Computed values

1. LaMgAg2Al2 (space group P-3m1, trigonal): r2SCAN absorptive part of the interband relative permittivity at 3 eV 12, absorptive part of the interband relative permittivity at 5 eV 5.6
2. Ir2Cu3 (space group R-3m, rhombohedral): r2SCAN absorptive part of the interband relative permittivity at 3 eV 13, absorptive part of the interband relative permittivity at 5 eV 6.4